First-principles data

rev-vdW-DF2 predicts that Ru(0001) slab with adsorbed cyclo[C(C(C)(CH₃))CHCC(CH₂)CHCH] has a shortest C–Ru bond length between adsorbate and surface of 2.00 Å and a max. C-C bond length (adsorbate) of 1.51 Å.
rev-vdW-DF2//r2SCAN+rVV10 predicts that the reaction HCOOH → O2CH* + H* (by O-H scission) on W(110) (clean surface) (lateral cell area: 1.13 nm²) (remark: not checked against measurements) has an adsorbed-product state energy with respect to the isolated reactants of -2.71 eV.
CCSD(T)//ωB97X-D3(BJ) gives the gas-phase ion-pair formation e⁻ + AlMe2Br → AlMeBr⁺ + CH3⁻ + e⁻ (remark: not checked against measurements) an E_th (thermochemical, 0 K) of 10.32 eV.
DD-RSH-CAM gives Zr on Si's site in alpha-quartz SiO2 [P3221] (remark: a further charge may be stable; the carriers may be the host's own) a minimum stable charge state of -2 e.